Calculated properties

We ran optB88-vdW//rev-vdW-DF2 on the loss of one H atom from adsorbed CH2CHC to the Ru(10-11) surface, leaving CHCHC* and H* (remark: the same calculation in rev-vdW-DF2 missed its lab check) and found that its activation barrier from the adsorbed reactant is 0.37 eV.

When the reaction BH2N(CH3)2* → N(CH3)2* + BH2* on Mo(111) is calculated with RPBE//rev-vdW-DF2, the activation barrier from the adsorbed reactant is 0.43 eV and the energy of the transition state relative to the gas-phase reactant is -0.34 eV.